DFT results

According to transition-state theory on r2SCAN+rVV10, the reaction MoOF4 → MoOF3* + F* on bare TiN(100) (1.16 nm² cell, gas at 10 Pa) (remark: this method missed its lab check on sticking probabilities; the product can fall back, so it assumes a further step that takes 1 s) has a log10 of the net rate per site in s⁻¹, ignoring competing reactions (150 °C) of -1.8, a log10 of the net rate per site in s⁻¹, ignoring competing reactions (250 °C) of 0.8, a log10 of the net rate per site in s⁻¹, ignoring competing reactions (350 °C) of 1.3 and a log10 of the net rate per site in s⁻¹, ignoring competing reactions (450 °C) of 1.0.
At the ωB97M-V/SMD//B3LYP-D4 level, the aqueous cleavage of the Si-O bond of SiH-O at a corner of the cage Si4O6, whose other corners bear H (a cluster model of hydrogen silsesquioxane) by HF with H3O⁺ (3 additional explicit water molecules, 1 M preassociated etchant, associative pathway) (remark: this method missed its lab check) shows a gas-phase electronic part of the Gibbs energy barrier at 25 °C of -4.8 kJ/mol, a continuum solvation part of the Gibbs energy barrier at 25 °C of -15.5 kJ/mol, a zero-point part of the Gibbs energy barrier at 25 °C of 9.0 kJ/mol, a thermal enthalpy part of the Gibbs energy barrier at 25 °C of -0.7 kJ/mol and an entropic (-TΔS) part of the Gibbs energy barrier at 25 °C of 57.3 kJ/mol.
At the r2SCAN+rVV10 level, RuO4 adsorbed on a full inhibitor layer of 1,3-dimethylimidazol-2-ylidene (bound by IMe → C5H7N2* + ½ H2; 3.8 per nm²), less one molecule per cell, on bare (0001) face of ruthenium (1.57 nm² surface unit cell) shows a shortest distance from the molecule's O to the surface's Ru of 1.91 Å, a height of the precursor's Ru above the undisturbed layer's top heavy atom of -1.7 Å and a net Bader charge of the adsorbed molecule of -2.06 e.
At the ωB97X-D3(BJ) level, gaseous CuCp(NH3)⁻ (doublet, anion of: ammine(cyclopentadienyl)copper) (remark: more diffuse functions might bind the anion more) shows a shortest Cu-C distance (center to ligand) of 2.124 Å, a longest Cu-C distance (center to ligand) of 2.644 Å, a Cu-N distance of 1.960 Å and a Cp-Cu-N angle of 157 degrees.
At the RPBE//rev-vdW-DF2 level, CH₃NH₂* → CH₃NH* + H* on the Si-terminated NiSi₂(111) surface shows an activation barrier from the adsorbed reactant of 0.99 eV and an energy of the transition state relative to the gas-phase reactant of 0.50 eV.
According to HSE06 on r2SCAN+rVV10 geometries, a vacuum-separated HfO₂ (111) slab containing 3 cation planes and constructed from the non-centrosymmetric orthorhombic structure (space group Pca2_1) (45 Å² surface cell, each face with 4 O replaced at 2 F per O, polar along [001], faces identified by polarization as cut) (remark: not checked against measurements; the film left that phase as it relaxed, and what it became depends on the search; the k-mesh can miss a band edge) has an ionisation energy (polarization's positive face) of 9.97 eV, an ionisation energy (polarization's negative face) of 9.51 eV, an electron affinity (polarization's positive face) of 3.81 eV, an electron affinity (polarization's negative face) of 3.35 eV and a calculated band gap (counting any surface states) of 6.16 eV.
At the ωB97M-V/SMD//B3LYP-D4 level, the SiGe model cluster Ge(SiH₃)(OH)₂-SiH₃ at the first transition state of its germanium–silicon bond cleavage by HCl in aqueous medium (3 further explicit waters, etchant at 1 mol/L, its parts already together, direct path with no adduct; at this point: Ge-Cl forms and Ge-Si breaks) shows a Ge-Si Wiberg bond order (bond to the leaving group) of 0.08, an intrinsic atomic orbital charge on the central Ge of 1.11 e, an intrinsic atomic orbital charge on the leaving Si of -0.26 e and a Ge-Cl Wiberg bond order (forming bond) of 0.84.
At the r2SCAN+rVV10 level, the initially bare amorphous Al₂O₃ surface at an adsorbed HCl coverage of 9.9 nm⁻² (surface unit cell of 1.11 nm²) (remark: a rebuilt layer, which a real surface needn't reach; one patch of a glass that a learned potential made) shows a mean Bader charge (added H bonded to 1 O) of 0.63 e and a mean H-O bond length (added H bonded to 1 O) of 0.988 Å.
According to optB88-vdW//r2SCAN+rVV10, the reaction MoOCl4 → MoCl4* + O* at a full inhibitor layer of acetylacetone (enol) (bound by Hacac → C5H7O2* + ½ H2; 3.3 per nm²) on bare (110) face of molybdenum (1.54 nm² surface unit cell) (remark: not checked against measurements; other bonds change too; the inhibitors move aside, over an unknown barrier) has a reaction energy (from the separated reactants to the adsorbed products) of -0.90 eV.
At the HSE06-D3(BJ)//r2SCAN+rVV10 level, the reaction SiH2CH3* → SiH(CH3)* + H* (decomposition of an adsorbed fragment; the group's H moves to a surface Ge atom that is three or more bonds from its site, and its Si atom bonds to a surface Ge atom that is two bonds from its site) at the two atoms of one dimer (Ge-SiH2CH3 and Ge-H) on otherwise clean 1 ML Ge/Si(001)-(2×1) (surface cell area 2.36 nm²) (remark: r2SCAN+rVV10 missed its lab check on barriers; a state with two lone dangling bonds may have a lower, spin-polarized form; the saddle may be that of another motion) shows an activation barrier of 1.55 eV and a reverse barrier of 1.38 eV.
At the r2SCAN+rVV10//rev-vdW-DF2 level, the dissociation of adsorbed Ta(NH₃)F₂ to adsorbed TaF₂ and NH₃ on N-terminated ε-TaN(10-11) (remark: the same calculation in rev-vdW-DF2 missed its lab check; the barrier may be too low, as DFT didn't follow the whole path) shows an activation barrier from the adsorbed reactant of 0.42 eV.
According to r2SCAN+rVV10, a loss peak (mostly the Si-O stretch of OH bonded to Si) in the infrared difference spectrum (after less before, reacting groups only, field normal to the surface, 20 cm-1 line width) of the step O-SiHCl2* + H2O → O-SiHCl(OH)* + HCl (earlier: SiHCl3 binds at O-H and loses Cl as HCl) on amorphous SiO₂ with 4.1 OH/nm² (1.5 nm² supercell) (remark: not checked against measurements; one small patch, and a learned potential made the glass; the product may have lower forms) has an infrared intensity lost (per cell, as that of one line of the same height) of 96 km/mol.
At the rev-vdW-DF2 level, the reaction 2 Al(CH3)2Cl(g) + 1/3 [CuI]3(g) → Cu(s) + Al(CH3)2I(g) + Al(CH3)Cl2(g) + CH3(g) (remark: this method missed its lab check, putting depositions too far uphill) shows an electronic reaction energy of 1.01 eV, a reaction free energy with each gas at 1 bar (200 °C) of 0.57 eV, a reaction free energy with each gas at 1 bar (300 °C) of 0.49 eV and a reaction free energy with each gas at 1 bar (400 °C) of 0.42 eV.
According to a mean-field microkinetic model on RPBE//rev-vdW-DF2 (worse than guessing on published processes), MoI₄/SiH₄ thermal ALD of MoSi₂ (MoI₄ dosed first) on Si-terminated t-MoSi₂(112) (t = tetragonal) (doses: 10 Pa for 2 s then 100 Pa for 10 s, with 5 s purges) (remark: this model missed its lab check; growth from the precursor alone may be false; saturation is unsure, as dense layers rebuild the surface; no growth of MoSi2; that may be false, as this functional puts deposition too far uphill; not yet steady) has a net Mo growth per cycle (200 °C) of 0.0057 atoms/nm² and a net Si growth per cycle (200 °C) of 0.00 atoms/nm².
At the harmonic transition-state theory on optB88-vdW//rev-vdW-DF2 level, the reaction SiH3OCH(CH2N(CH3)2)(CH3)* → dmap* + SiH3* on Ni/Si-terminated NiSi(111) (dmap: 1-dimethylamino-2-propoxide) (remark: the same calculation in rev-vdW-DF2 missed its lab check on barriers; the path may rise further; it probably has a faster way to split; only an estimate, as no saddle converged) shows a log10 of the forward rate constant in s⁻¹ (200 °C) of 5.0, a log10 of the forward rate constant in s⁻¹ (300 °C) of 6.1, a log10 of the forward rate constant in s⁻¹ (400 °C) of 6.8, a log10 of the backward rate constant in s⁻¹ (300 °C, per site at unit coverages) of -4.1 and a log10 of the reaction probability per collision from the gas (300 °C) of -1.8.
At the B3LYP-D4/C-PCM level, the first reaction intermediate formed when the NH₂O⁻ ion cleaves the Si-O bond of Si(OSiH₃)₂(OH)-OSiH₃ (a model cluster for SiO₂) in aqueous solution (3 further explicit waters, etchant at 1 mol/L, associative path; at this point: adduct) shows a Si-O distance (bond to the leaving group) of 1.685 Å.
According to B2GP-PLYP-D3(BJ)//ωB97X-D3(BJ), the dissociative attachment process e + InI₃ → I⁻ + InI₂ in the gas phase (remark: not checked against measurements) has a thermochemical threshold energy at 0 K of -0.35 eV.
At the LC-ωPBE + transition-state theory with a kT/h prefactor level, a Si dangling bond (backed by three Si, a centre of the Pb family) near the interface of SiO2 on Si(110) (0.9 Å into the Si from interface 1, total charge 0, reaction: Si• + H2O → Si-OH + H) (remark: one path at one site in one model; the bonds that change differ from those named; the released atom ends up bonded, not free; not checked against measurements) shows a log10 of the zero-point-corrected reverse rate per second (at 125 °C) of -0.3 and a log10 of the zero-point-corrected reverse rate per second (at 400 °C) of 5.3.
At the RPBE level, the Σ57 (227)[1-10] symmetric tilt grain boundary in bcc W (remark: not checked against measurements) shows a work of separation of 4.60 J/m².
According to PBE0-D3(BJ), gaseous ZrCl3(NMe2) has a shortest Zr-Cl distance (centre to ligand) of 2.342 Å, a longest Zr-Cl distance (centre to ligand) of 2.353 Å, a Zr-N distance (centre to ligand) of 1.973 Å, an intrinsic atomic orbital charge on the central Zr of 1.30 e and a Bader charge on the central Zr of 2.36 e.
According to r2SCAN with HSE06 band edges, Hf on Zn's site in ZnInGaO4 (R3m) (in the growth that favours it most, with chemical potentials relative to the elements of -5.26 eV for Hf and -0.21 eV for Zn) (remark: not checked against measurements) has a formation energy with Fermi level at valence band top (charge +2) of -4.70 eV and a formation energy with Fermi level in mid gap of -1.67 eV.
At the r2SCAN with a full core hole level, an O atom (neighbours Ga at 1.83 Å (which has 4 O), Zn at 1.95 Å (4 O), In at 2.21 Å (6 O), Zn at 2.26 Å (4 O); 2.95 Å from the defect) at an O vacancy (charge 0; the missing O was bonded to 1 In, 1 Ga and 1 Zn; nearest metals Ga at 1.6 Å, Zn at 1.8 Å, In at 2.0 Å, Zn at 3.4 Å and Ga at 3.5 Å) in amorphous 1:2:1 indium-gallium-zinc oxide (remark: such values missed their lab check; a learned potential made the glass) shows a shift of the onset of the O K-edge absorption (relative to the same atom without the defect) of -0.12 eV and a shift of the centroid of the O K-edge absorption (relative to the same atom without the defect) of 0.00 eV.
According to r2SCAN+rVV10, one Ta atom on free-standing monolayer 1H-MoS2 with O in place of one S of the upper face (at the transition state for passing through) has a height above the sheet's mid-plane of -1.20 Å, a Bader charge of Ta of 1.69 e, a Hirshfeld moment of Ta of 0.01 μB, a net spin moment of 1 μB, a shortest Ta-O distance of 2.13 Å and a shortest Ta-S distance of 2.31 Å.
At the rev-vdW-DF2 level, Al(N(CH₃)₂)* dissociating to Al* + N(CH₃)₂* on Al₃Sc(111) terminated by both Al and Sc (remark: this method puts whole depositions too far uphill) shows a reaction energy (each species adsorbed separately) of 0.00 eV.